Simulation summary

A pair made of Ga incorporated on the Zr sublattice and Ga incorporated on the Zr sublattice in monoclinic zirconia [P2_1/c, #14] (charge -1, spin 1/2, about C1 symmetry, nucleus: O with 2 Zr at 2.02 to 2.04 Å and 1 Ga at 2.07 Å, 2.56 Å from the atom with the most spin) was studied in r2SCAN on HSE06 geometries (remark: this charge is never the stable one; in a test radical the isotropic part was over 25% off the all-electron value), where its ¹⁷O isotropic hyperfine coupling constant equals -10.3 MHz and its anisotropic part b of the ¹⁷O hyperfine interaction (A∥ = a_iso + 2b) equals -9.72 MHz.

A pair made of Mn incorporated on the Ga sublattice and Li incorporated on the Ga sublattice in GaN (gallium nitride) (charge -1, Cs symmetry, local vibrational mode: the 6th highest of 7, mostly of atoms other than the defect's Li, in a phonon gap) was studied in r2SCAN (remark: its lab check passed, but had no case like this), where its Δω_harm (¹⁴N → ¹⁵N at an N site 2.19 Å from the defect Li) equals -9.0 cm-1.